With the learned potential PET-MAD, we obtain for YAl3C3 (space group P6_3/mmc) an energy above the crystal of the most stable alternative structure found, with both relaxed and evaluated by a machine-learned potential of 235 meV atom⁻¹.